Simulation summary

P21/c HfO₂ co-doped with 6.25% Gd and 3.12% Si on the cation sublattice, charge-compensated by vacancies on 1.56% of O sites (stress-free, one quasi-random Hf29Gd2SiO63 cell) was studied in r2SCAN+rVV10 (remark: not checked against measurements), where its total energy relative to the ferroelectric orthorhombic phase (Pca21) equals -29.4 meV per formula unit.
Within HSE06 on r2SCAN+rVV10 geometries, P21/c ZrO₂ with 9.38% of the cations replaced by Ni, charge-balanced by O vacancies at 4.69% site concentration (stress-free, one quasi-random Zr29Ni3O61 cell) (remark: not checked against measurements) is found to have a total energy relative to the ferroelectric orthorhombic phase (Pca21) of -46.8 meV per formula unit.
tetragonal (P42/nmc) Hf₀.₅Zr₀.₅O₂ co-doped with Gd on 6.25% and Ti on 3.12% of the cation sites, with compensating vacancies on 1.56% of the O sites (stress-free, one quasi-random Zr15Hf14Gd2TiO63 cell) was studied in PBEsol (remark: the same calculation in r2SCAN+rVV10 missed its lab check), where its total energy relative to the ferroelectric orthorhombic phase (Pca21) equals 4.3 meV per formula unit.
Within PBEsol, P21/c ZrO₂ with 6.25% of the cations replaced by Fe, charge-balanced by O vacancies at 1.56% site concentration (stress-free, one quasi-random Zr30Fe2O63 cell) (remark: not checked against measurements) is found to have a total energy relative to the ferroelectric orthorhombic phase (Pca21) of -54.1 meV per formula unit.
centrosymmetric orthorhombic HfO₂ (space group Pbcn) with 3.12% of the cations replaced by Si and 1.56% of the O sites left vacant without charge compensation (stress-free, one quasi-random Hf31SiO63 cell) was studied in PBEsol (remark: not checked against measurements), where its total energy relative to the ferroelectric orthorhombic phase (Pca21) equals 69.6 meV per formula unit.
Within HSE06 on r2SCAN+rVV10 geometries, P21/c ZrO₂ with 6.25% of the cations replaced by Sb, charge-balanced by O vacancies at 1.56% site concentration (stress-free, one quasi-random Zr30Sb2O63 cell) (remark: not checked against measurements) is found to have a total energy relative to the ferroelectric orthorhombic phase (Pca21) of -46.8 meV per formula unit.
cerium-doped ZrO₂, antipolar orthorhombic phase (Pbca), dopant concentration 25% of cation sites (stress-free, one quasi-random Zr24Ce8O64 cell) was studied in HSE06 on r2SCAN+rVV10 geometries (remark: not checked against measurements; the polar phase is strongly distorted), where its total energy relative to the ferroelectric orthorhombic phase (Pca21) equals 9.7 meV per formula unit.
Within PBEsol, t-HfO₂:Bi (P42/nmc) with 12.5% Bi on the cation sublattice and 3.12% charge-compensating V_O on the O sublattice (stress-free, one quasi-random Hf28Bi4O62 cell) (remark: the same calculation in r2SCAN+rVV10 missed its lab check; the tetragonal cell is distorted, and is tetragonal only on average) is found to have a total energy relative to the ferroelectric orthorhombic phase (Pca21) of -2.7 meV per formula unit.